Simulation summary

Sr4Ca2Se3Cl6 (P31m) by r²SCAN+rVV10 -> magnetic moment 0.00 Bohr magnetons per atom
Tl$_2$Zr$_3$P$_2$ (P-3m1, trigonal) by r²SCAN+rVV10 -> mass density 8.05 g/cm^3, ΔE vs. competing phases 224 meV atom⁻¹, atomisation energy per atom 5.03 eV/atom, total density of states (TDOS) at E$_F$ 0.81 per eV per atom
Ga2I3 (P21/c) by r²SCAN+rVV10 -> magnetic moment 0.00 Bohr magnetons per atom
Au$_2$La (Imma, orthorhombic) by r²SCAN+rVV10 -> magnetic moment 0.00 Bohr magnetons per atom
crystal of WSe$_2$ grown at anion share 0.7 and a temperature of 1100 °C, with niobium doping of 10^20.7 per cm³ by VASP (PBEsol with hybrid band edges) -> log₁₀ of the hole density in cm⁻³ 20.70, thermal ionisation energy of the acceptor 0.139 eV, log10 concentration at the solubility limit (at./cm³) 20.86, supersaturation in energy terms -0.107 eV
Si: silicon with 1 Ni, 1 P and 2 H added, and 2 Si removed, structure 5b1dc3 by our DFT code (PBEsol) -> total energy change from the initial state -0.35 eV
Ru$_2$LaP (Cmcm, orthorhombic) by r²SCAN -> mass density 8.46 g/cm^3, ΔE vs. competing phases 86 meV atom⁻¹, total density of states (TDOS) at E$_F$ 0.45 per eV per atom
Cu$_5$TeCl$_3$ (R3m, rhombohedral) by r²SCAN+rVV10 -> cell volume per atom 19.5 Å³/atom